r2SCAN+rVV10 predicts that glassy SiAlCaOxNy (Si:Al:Ca = 87:7:6, O:N = 24:76) (remark: a learned potential made the glass) has a material density of 2.951 g/cm3, an E of 200.036 GPa, a mean cation coordination number of 4.131, a mean bond length of 1.799 Å and an energy of formation ΔE_f of -1.514 eV atom⁻¹.
r2SCAN+rVV10 predicts that glassy Ta₀.₆₂Ba₀.₁₅Zr₀.₁₃Ge₀.₁O₂.₁₆ (remark: a learned potential made the glass) has a material density of 6.90 g/cm3.
r2SCAN+rVV10 predicts that amorphous Sn56Zn23Si21 oxide (remark: a learned potential made the glass) has a material density of 5.493 g/cm3, an E of 103.372 GPa, a mean cation coordination number of 5.056, a mean bond length of 1.974 Å and an energy of formation ΔE_f of -1.959 eV atom⁻¹.
r2SCAN+rVV10 gives glassy SiZrOxNy (Si:Zr = 95:5, O:N = 20:80) (remark: a learned potential made the glass) a material density of 3.079 g/cm3, an E of 206.357 GPa, a mean cation coordination number of 4.063, a mean bond length of 1.749 Å and an energy of formation ΔE_f of -1.396 eV atom⁻¹.
r2SCAN+rVV10 predicts that glassy B₀.₃₇Al₀.₂₉Ca₀.₂₃Na₀.₁₁O₁.₂₇₅ (remark: a learned potential made the glass) has a material density of 2.590 g/cm3, an E of 64.541 GPa, a mean cation coordination number of 4.408, a mean bond length of 1.961 Å and an energy of formation ΔE_f of -2.939 eV atom⁻¹.
r2SCAN+rVV10 predicts that glassy Ta₀.₇₅La₀.₁₉Zn₀.₀₆O₂.₂₂ (remark: a learned potential made the glass) has a material density of 7.425 g/cm3, an E of 79.805 GPa, a mean cation coordination number of 5.956, a mean bond length of 2.099 Å and an energy of formation ΔE_f of -3.128 eV atom⁻¹.
r2SCAN+rVV10 gives glassy As₅₀Sb₅Sn₁₅Te₃₀ (remark: a learned potential made the glass) a material density of 5.57 g/cm3.
r2SCAN+rVV10 gives glassy Si₀.₄Al₀.₃P₀.₃O₂ (remark: a learned potential made the glass) a material density of 2.47 g/cm3.
r2SCAN+rVV10 gives amorphous Ge56Ti44 oxide (remark: a learned potential made the glass) a material density of 3.82 g/cm3.
r²SCAN gives a-Co₈₇Ta₁₃ (remark: a learned potential made the glass) a material density of 10.543 g/cm3, a mean coordination number of 12.485, a mean bond length of 2.556 Å and an energy of formation ΔE_f of 0.075 eV atom⁻¹.
r2SCAN+rVV10 predicts that glassy Al₀.₅₃Si₀.₂₉B₀.₁₈O₁.₆₄₅ (remark: a learned potential made the glass) has a material density of 2.59 g/cm3.
r2SCAN+rVV10 gives glassy AlSiOxNy (Al:Si = 50:50, O:N = 50:50) (remark: a learned potential made the glass) a material density of 2.98 g/cm3.